Simulation summary

ωB97M-V//r²SCAN+rVV10 with a CCSD(T) cluster correction run on β-Si3N4(0001) with 6.0 F and 6.0 NH per nm², ligand transfer F* + GeCl4 → Cl* + GeFCl3, which hands Cl to a top Si atom (originally bonded to 3 N and 1 F), 1.50 nm² cell (remark: r2SCAN+rVV10 missed its lab check on barriers) finished: activation energy from the adsorbed state = 2.79 eV, energy of the transition state relative to the isolated reactants = 2.37 eV, reverse barrier from the adsorbed products = 2.14 eV, overall energy barrier, desorption included (largest energy rise from any state to any later state) = 2.79 eV
transition-state theory on ωB97M-V//r²SCAN+rVV10 run on hydroxyl-terminated α-Al2O3(0001), 15.3 bridging OH per nm², reaction O-H* + (O)2AlEt* → (O)3Al* + C2H6 (later ligand exchange; following O-H* + AlEt3 → O-AlEt2* + C2H6 and then O-H* + O-AlEt2* → (O)2AlEt* + C2H6; the grafted Al is bonded to two O and one OH of the surface), surface supercell of 1.37 nm² (remark: r2SCAN+rVV10 missed its lab check on barriers) finished: log₁₀ of the first-order rate constant for barrier crossing at 100 °C, in s⁻¹ = -2.2, log₁₀ of the first-order rate constant for barrier crossing at 200 °C, in s⁻¹ = 1.0, log₁₀ of the first-order rate constant for barrier crossing at 300 °C, in s⁻¹ = 3.0, log₁₀ of the first-order rate constant for barrier crossing at 400 °C, in s⁻¹ = 4.5
ωB97M(2) with measured sublimation enthalpies and rev-vdW-DF2's formation energy of the solid run on reaction Co(Me-amd)2(g) + 2 SiH4(g) → CoSi2(s) + 2 CH3CHNCH3(g) + 2 HCN(g) + 5 H2(g), Me-amd: N,N'-dimethylacetamidinate (remark: the same calculation in ωB97M-V missed its lab check) finished: change in enthalpy on reaction, ΔH, at 298 K = 0.31 eV
rev-vdW-DF2 on r²SCAN+rVV10 geometries run on one Cs atom on a free-standing 1H-WSe2 monolayer with an Se tetravacancy, two adjacent sites vacant in both the top and bottom faces (remark: the same calculation in r2SCAN+rVV10 missed its lab check) finished: binding energy at the most stable site, relative to the free atom (positive = bound) = 2.59 eV, energy of the transition state for crossing the sheet, with the free atom as zero = 1.00 eV, relative energy of the deepest site (zero: adatom on pristine sheet) = -1.47 eV, transition-state energy for passing through the sheet, relative to an adatom on the pristine sheet = 2.12 eV
ωB97X-D3(BJ) run on gas-phase abstraction Rh(EtCp)(CO)2 + O → Rh(cyclo[C(CHCH3)CHCHCHCH])(CO)2 + OH finished: reaction entropy change ΔS at 298 K and a pressure of 1 bar = 32.7 J/(mol K), ZPE contribution to the enthalpy of reaction = -15.8 kJ/mol
RPBE//r²SCAN+rVV10 run on hydroxylated monoclinic ZrO2(001) with 7.5×10¹⁴ bridging OH/cm², after adsorbing 5.6×10¹⁴ HF/cm², removal of one surface atom as ZrF4(g), cell area 1.07 nm² (remark: not checked against measurements; a lower structure may exist; a rebuilt layer, which a real surface needn't reach; an upper bound) finished: lowest removal energy found among the sites, with any ligands supplied by the surface = 2.79 eV
r²SCAN run on O-site vacancy in a low-density amorphous InGaZnO4 model (5.24 g/cm³) (remark: a learned potential made the glass; not checked against measurements; the RPA puts such levels lower in energy) finished: standard deviation of the ε(+2/0) transition level across defect sites = 0.37 eV, standard deviation of the (+2/0) charge transition level over sites, after any downhill hop in each charge state = 0.23 eV
PBEsol ΔSCF on r²SCAN+rVV10 geometries run on bare Co(0001), surface Co atom (bonded to H and 9 Co; level with the adsorbate-free surface's top heavy atom; one of 2 alike) beside the adsorbed product of the step H2O → OH* + H* (H2O dissociates at a bond to H), coverage 1.19 per nm² (remark: its calibration, in a metal, may not carry over; the product may have lower forms; about the mean of a spin-split line) finished: EB(Co 2p3/2) (EF = 0, calibrated to one experimental line) = 778.16 eV
HSE06 ΔSCF on r²SCAN geometries run on amorphous In-Ga-Zn-O (In:Ga:Zn = 3:1:1), O atom (neighbours Ga at 1.84 Å (which has 4 O), Ga at 1.98 Å (5 O), In at 2.14 Å (6 O); 2.47 Å from the defect) at interstitial H (charge -1; as H on metal; nearest metals Ga at 1.8 Å, In at 1.9 Å, Zn at 3.0 Å, In at 3.4 Å and In at 3.4 Å) (remark: not checked against measurements; a learned potential made the glass; usually not the lowest form at this charge; without the cell's charged background, about 0.2 eV higher per unit of positive charge) finished: O 1s chemical shift in binding energy, referenced to the average of all O sites in the defect-free film = -0.09 eV
RPBE//rev-vdW-DF2 run on H2O adsorbed on Rh(211) precovered with 1.7 (EtCp) per nm², 1.78 nm² cell (remark: the same calculation in rev-vdW-DF2 missed its lab check on clean surfaces) finished: binding energy to the surface (negative if bound) = -0.14 eV
r²SCAN run on cubic Mo in Im-3m, substitutional Cu-Cl pair (both on Mo sites), d = 2.60 Å vs 2.73 Å on the ideal lattice, 1 host neighbor in common, 108-site cell finished: shortest Cl-Mo interatomic distance = 2.45 angstrom, Cl off-site displacement = 0.63 angstrom
rev-vdW-DF2 run on otherwise H-terminated Si(111), band of the bend of SiH bonded to three Si (2 modes per cell) at the reacting site after the step BH3(g) → BH2* + H* (at two neighbouring top atoms (bare Si and bare Si)), simulation cell of 1.2 nm² (remark: not checked against measurements; the product may have lower forms) finished: infrared band strength per cell for out-of-plane polarisation = 0.0 km/mol
ωB97M-V/SMD//B3LYP-D4 run on SiH2(OH)-SnH3 + H2O2 reaction in water (Si–Sn bond oxidation, cluster model of SiGeSn), 3 extra explicit H2O, [etchant] = 1 M, multistep oxidation pathway (remark: this method missed its lab check) finished: electronic energy ΔE of transition state 1 (2 hydrogen transfers and Si–O bond formation) referenced to the free reactants = 19.4 kJ/mol, relative electronic energy of the first intermediate (adduct, separated reactants = 0) = 17.0 kJ/mol, TS2 electronic energy (2 × H transfer, vs. free reactants) = 18.8 kJ/mol, relative electronic energy of the second intermediate (adduct, separated reactants set to zero) = -16.9 kJ/mol, electronic energy of the third transition state relative to the separated reactants (Sn-O forms, Si-Sn breaks, O-O breaks and H transfer) = 21.6 kJ/mol
B3LYP-D4/C-PCM run on intermediate in the aqueous cleavage of the Si-Si bond of SiH-Si at a corner of a ten-atom cage cut from silicon and capped with H, as on a (111) face (a cluster model of silicon) by water (helped by NH3), 3 further explicit waters, etchant at 1 mol/L, direct path with no adduct; at this point: with the bond broken and a new group on the center finished: Si(central)–Si(leaving) bond length = 2.932 angstrom, new Si–O bond length = 1.744 angstrom, ∠(new bond, bond to LG) = 174 degrees
TASK on r²SCAN geometries run on InGaZnO4 (space group R3m) with 6.25% Sc substitution on the Ga sublattice (7.7×10²⁰ cm⁻³), layered Ga/Zn ordering, periodically repeated neutral impurities, r2SCAN lattice of the pure host crystal, spin-orbit coupling not included (remark: not checked against measurements) finished: scattering potential of the dopant for conduction electrons (product of cell volume and r.m.s. matrix element, wave vector change 0.60 Å⁻¹, 1.09 eV from the band edge) = 64 eV Å³
ωB97X-D3(BJ) run on gas-phase abstraction Sc(Me-amd)Cp2 + H → Sc(CH3NC(CH2)NCH3)Cp2 + H2, Me-amd: N,N'-dimethylacetamidinate finished: reaction entropy change ΔS at 298 K and a pressure of 1 bar = 7.0 J/(mol K), ZPE contribution to the enthalpy of reaction = -9.1 kJ/mol
HSE run on hexagonal La2O3 in P-3m1, Ta migration by the interstitial mechanism, path: the lowest for long-range travel within one plane, charge +2 (remark: a rival form or path lies close; the supercell may bias an open shell's anisotropy; not checked against measurements) finished: ∂Em/∂ε_biax in the (001) plane, tensile strain positive = -76 meV/%, lowest (signed) strain coefficient of the migration energy among orientations, under uniaxial tension along [100] = -41 meV/%, max. dE_m/dε over orientations (uniaxial stress ∥ [100], tensile ε > 0) = 15 meV/%
RPBE run on 2H-MoS2 in P63/mmc, N on S's site next to W on Mo's site, 2H polytype, at the measured lattice, charge -1, Cs symmetry, local vibrational mode: the highest of 4 finished: wave number within the harmonic approximation = 581 cm⁻¹
HISS run on O vacancy close to the Si(001)/HfO2 interface, 1.1 Å into the amorphous HfO2 from interface 1, the upper (001) face of Si against HfO2, total charge 0, reaction: the O vacancy + H2 → 2 H on its cations (remark: one path at one site in one model; the bonds that change differ from those named; an end point may not be fully relaxed; the reactants have a lower arrangement; not checked against measurements) finished: relative energy of the initial state (zero: separated neutral site and H2 gas molecule) = 0.41 eV
RPBE//r²SCAN+rVV10 run on bulk solid MgF2 in P42/mnm, etch reaction MgF2(s) + 2 H2O(g) → Mg(OH)2(g) + 2 HF(g) (remark: only r2SCAN+rVV10 has a lab check's verdict) finished: energy of the overall reaction per atom removed = 4.45 eV
rev-vdW-DF2 run on bilayer of MoSiGeN4 (N-Si-N-Mo-N-Ge-N from the bottom) sliding from AbBcBbA BcCaCcB to AbBcBbA CaAbAaC stacking, atomic planes listed from the bottom, A/B/C for anions and a/b/c for cations (remark: not checked against measurements; this method probably binds layers somewhat too strongly) finished: interlayer binding energy (in AbBcBbA CaAbAaC stacking) = 22.22 meV/Å², sliding barrier (out of AbBcBbA CaAbAaC stacking) = 15.52 meV per unit cell, sliding barrier per area (out of AbBcBbA CaAbAaC stacking) = 2.052 meV/Å², sliding barrier (out of AbBcBbA BcCaCcB stacking) = 9.98 meV per unit cell
r²SCAN with half a core hole run on amorphous indium gallium oxide with an atomic In:Ga ratio of 2:1, O atom (neighbours Ga at 1.92 Å (which has 4 O), Ga at 1.93 Å (6 O), In at 2.23 Å (4 O), In at 2.62 Å (7 O); 2.34 Å from the defect) at an O vacancy (charge 0; the missing O was bonded to 2 In and 1 Ga; nearest metals In at 1.5 Å, In at 1.8 Å, Ga at 1.9 Å, Ga at 3.5 Å and In at 3.6 Å) (remark: such values missed their lab check; a learned potential made the glass) finished: defect-induced shift of the same atom's O K-edge onset = -0.30 eV, shift of the intensity-weighted mean energy of the O K-edge absorption vs. the same atom with the defect absent = -0.46 eV
B2GP-PLYP-D3(BJ)//ωB97X-D3(BJ) run on the gas-phase dissociative electron attachment e⁻ + YCp2H → YCp2 + H⁻ (remark: not checked against measurements) finished: Eth (thermochemical, 0 K) = 2.62 eV
r²SCAN+rVV10 run on (101) surface of α-cristobalite SiO2 with 4.9 F/nm², ligand transfer F* + AlH(CH3)2 → H* + AlF(CH3)2, which hands H to a top Si atom (originally bonded to 3 O and 1 F), cell area 1.63 nm² finished: difference in zero-point energy between the transition state and the adsorbed state (TS minus adsorbed) = 0.01 eV, ZPVE correction to the saddle-point energy relative to isolated reactants = 0.06 eV, zero-point energy contribution to the adsorption energy prior to reaction = 0.04 eV, zero-point energy correction to the reaction energy, from separated reactants to separated products = 0.05 eV
rev-vdW-DF2//r²SCAN+rVV10 run on otherwise H-terminated InN(0001), reaction OH* + H* → H2O(g) (recombinative desorption) at two neighbouring top atoms (In-OH and In-H), three out of four top-layer atoms carry H, 1.30 nm² simulation cell (remark: not checked against measurements; a structure isn't fully relaxed; its electronic state is in doubt; the surface rearranged as it relaxed) finished: ΔE_rxn (adsorbed products, before desorption) = 0.17 eV, energy cost of desorbing the gaseous product from the surface = 0.83 eV
ωB97M-V/SMD//B3LYP-D4 run on SiH2(GeH3)-H + H2O2 + NH3 in water, oxidation at the Si-H bond (cluster model of SiGe), multi-step oxidation pathway, 3 extra explicit waters, 1 mol L⁻¹ pre-associated etchant (remark: this method missed its lab check) finished: activation free energy at 25 °C (largest rise from the reactants or any earlier minimum) = 113.5 kJ/mol, decadic logarithm of the Eyring–Polanyi rate per bond in s⁻¹ at 25 °C with the pre-formed etchant complex at 1 mol dm⁻³ = -7.1
LAK on r²SCAN geometries run on amorphous gallium zinc oxide with an atomic Ga:Zn ratio of 2:1, Ga atom (with a share of the trapped electrons; neighbours O at 1.82, 1.88 and 1.93 Å; nearest metal Ga at 2.44 Å; 5.41 Å from the defect) at interstitial H (charge -1; as a hydroxyl; nearest metals Ga at 2.4 Å, Zn at 2.5 Å, Zn at 2.7 Å, Ga at 3.2 Å and Ga at 3.2 Å) (remark: such values missed their lab check; a learned potential made the glass; metals trap two of the electrons) finished: C_Q (e²qQ/h) of ⁷¹Ga = 16.3 MHz, EFG asymmetry parameter η = 0.80
B2GP-PLYP-D3(BJ)//ωB97X-D3(BJ) run on the gas-phase dissociative ionization e⁻ + Ti(CH2tBu)Cl3 → TiCl3 + CH2tBu⁺ (rearranged) + 2 e⁻ (remark: not checked against measurements) finished: Eth (thermochemical, 0 K) = 8.77 eV
HSE06-D3(BJ)//r²SCAN+rVV10 run on clean Ge(111)-2×2 with adatoms, reaction SiHCl3(g) → SiCl3* + H* (dissociative adsorption; SiCl3 goes to the Ge rest atom and H to the Ge adatom) at an adatom and the nearest rest atom (bare Ge and bare Ge), 1.66 nm² cell (remark: r2SCAN+rVV10 missed its lab check on barriers) finished: activation energy from the adsorbed state = 0.55 eV, apparent activation energy (TS relative to the separated reactants) = -0.05 eV, backward reaction barrier = 0.51 eV, maximum uphill energy along the reaction pathway, from any state to any later one = 0.55 eV
DFT-LDA run on polar orthorhombic (Pca21) ZrO2 with Al on 6.25% of the cation sites and Ta on 6.25% of the cation sites, (001) film at 0% biaxial strain, one quasi-random Zr28Al2Ta2O64 cell, uniform polarization reversal through the tetragonal structure (remark: not checked against measurements) finished: polarisation switching barrier = 30.6 meV per formula unit, relative energy of the reversed state (initial state = 0, dopants not redistributed) = 2.9 meV per formula unit, c-axis spontaneous polarization, half the polarization change on switching = 51.4 μC/cm2
r²SCAN on HSE06 geometries run on GaN (gallium nitride), Be-Al pair (BeGa–AlGa), charge 0, spin 1/2, about Cs symmetry, nucleus: N with 1 Al at 1.90 Å and 3 Ga at 1.96 Å, 2.91 Å from the atom with the most spin finished: e²Qq/h (¹⁴N) = -0.75 MHz, Voronoi spin population of the atom = 0.046 electrons
DD-PBE0 run on nitrogen substituting for oxygen in amorphous indium gallium zinc oxide (In:Ga:Zn = 2:3:1), average over sites (remark: a learned potential made the glass; not checked against measurements, and a related check on crystals missed; a single hole may be bound too weakly) finished: correlation energy U = -0.30 eV